Task: estimate the r2SCAN+rVV10//rev-vdW-DF2 result for CH2C(CH)OH/Ru(10-15) (remark: the same calculation in rev-vdW-DF2 missed its lab check).
Answer: energy of formation from CH4(g), H2O(g) and H2(g) 2.40 eV